Computed values

When rhombohedral Li3Mg3Cu (R3m, No. 160) is calculated with r2SCAN meta-GGA, the volume is 18.2 Å³ per atom. We ran r2SCAN+rVV10 on VMnSb2 (P-3m1) and found that its volume is 20.9 Å³ per atom.